Simulation summary

gaseous Ti(MeCp)F3⁺, doublet, cation of: trifluoro(methylcyclopentadienyl)titanium; ωB97X-D3(BJ); smallest F-Ti-MeCp angle: 108 degrees; largest F-Ti-MeCp angle: 113 degrees